First-principles data

At the r²SCAN+D3(BJ)-ATM level, Zr<sub>3</sub>C<sub>2</sub>N (space group P-31m, trigonal) (remark: doubtful: it includes the strain energy of another functional's geometry) shows a total energy with respect to the P6322-ordered phase of 4.692 meV atom⁻¹.